Calculated properties

a-SiO2 terminated by OH at an areal density of 4.1 nm⁻², band of the Si-O stretch of OH bonded to Si (mixed with the motion of the slab's own bonds; the lower in wavenumber of 2 such; one mode per cell) at the reacting site before the step O-H* + O-MoOCl3* → (O)2MoOCl2* + HCl (earlier: MoOCl4 binds at O-H and loses Cl as HCl), 1.5 nm² per periodic cell by r2SCAN+rVV10 (remark: not checked against measurements; one small patch, and a learned potential made the glass) -> IR intensity per cell with the field normal to the surface 9.5 km/mol